formula  symmetry  case  functional  remark  result
amorphous In-Ga-Zn-O (In:Ga:Zn = 2:1:1)  -  Ga atom (bonded to 4 O at 1.82 to 1.94 Å), quenched structure 1, no defects  r2SCAN meta-GGA  such values missed their lab check; a learned potential made the glass; the sign means little, as η is near 1  ⁷¹Ga QCC (C_Q) -15.8 MHz; asymmetry parameter η of the electric field gradient tensor 0.97
zinc blende InP  F-43m, #216  B–H complex (B(In)–H(i)), ground-state configuration in each charge state  HSE06 hybrid DFT  -  relaxation volume ΔV_rel of the +1 charge state, Fermi energy at the valence band edge -16.0 Å^3; charge-state +1 relaxation volume, Fermi level pinned to the conduction band edge -1.8 Å^3; dE_f/dε_∥ ((001) biaxial strain, tension positive, charge state +1, E_F = E_VBM) 64 meV/%; dE_f/dε for uniaxial stress ∥ [110] (ε > 0 in tension, q = +1, E_F = E_VBM, min. over orientations) -5 meV/%; max ∂E_form/∂ε for [110] uniaxial stress, tension positive, maximum taken over orientations, charge state q = +1, ε_F = VBM 69 meV/%
LaMg2Ni  Cmcm, #63  crystal structure from r2SCAN, cell edges a, c, b in order of increasing length  r2SCAN meta-GGA  -  v_F (Fermi-surface average) 4.07 ×10⁵ m/s
Pt(111)/a-SiO2/Pt(111)  -  O atom (bonded to 1 Si at 1.59 Å and 1 Pt at 2.00 Å with an angle of 132°; 1.8 Å into the amorphous SiO2 from the electrode's outer plane) in a stack  r2SCAN ΔSCF  atoms' shifts narrowly missed their lab check; one small model of the interface; the stack has a lower, rebuilt form; the shift's zero is unsure by a few tenths of an eV  E_B − ⟨E_B⟩ for O 1s (average taken in amorphous SiO2, 3–5.5 Å from the metal) -2.67 eV
HfO2 on SiO2/Si(110)  -  Si dangling bond (backed by three Si, a centre of the Pb family) (charge 0; spin moment 1 μB; 0.9 Å into the Si from the Si/SiO2 interface at the channel's lower face; nearest its centre are Si at 0.0 Å, Si at 2.3 Å and Si at 2.3 Å) in a stack  PBEsol on HSE06 geometries  atoms' shifts narrowly missed their lab check; one small model of the interface  initial-state contribution to the defect-induced Si 2p binding-energy shift of an atom 0.0 Å from the defect's center 0.22 eV; defect-induced ΔE_B(Si 2p) (initial state, one atom 2.3 Å from the defect center, lower of 2 distinct values there) -0.01 eV; mean defect-induced chemical shift of the silicon 2p binding energy (initial state, 2 atoms, higher-valued of 2 environments at 2.3 Å from the defect centre) 0.07 eV; initial-state contribution to the defect-induced O 1s binding-energy shift of an atom 3.1 Å from the defect's center 0.00 eV; change in O 1s binding energy on introducing the defect (initial-state model, 2-atom average at 3.3 Å from the defect centre) 0.03 eV; initial-state contribution to the defect-induced Si 2p binding-energy shift of an atom 3.6 Å from the defect's center 0.02 eV
dissociative electron capture by W(OH)3 in the gas phase giving W(OH)2 + OH⁻  -  -  r2SCAN-D4//ωB97X-D3(BJ)  not checked against measurements; a ground state's spin is unsure  thermochemical threshold E_th(0 K) 3.02 eV
rutile SnO2  P42/mnm  interstitial Pt  HSE06 + a hydrogenic model with r2SCAN's band mass  a lower state may be missing; spin-orbit coupling matters here, and is left out; less sure for a partly filled d or f shell; the host's gap may be too narrow; this method missed its lab check  transition level ε(2+/+) measured from the VBM 2.76 eV; transition level ε(2+/+) measured down from the CBM 0.10 eV; transition level ε(+/0) measured from the VBM 2.84 eV; transition level ε(+/0) measured down from the CBM 0.03 eV
wurtzite ZnO with In on 4.17% of the cation sites and compensating vacancies on 2.08% of the cation sites  -  stress-free, one quasi-random Zn45In2O48 cell, uniform polarization reversal through the layered hexagonal structure  DFT-LDA  the same calculation in r2SCAN+rVV10 missed its lab check; real films switch at far lower fields  intrinsic switching field from the maximum slope of the energy path, forward 16.1 MV/cm; E_c,int from the path's maximum slope, backward direction 16.6 MV/cm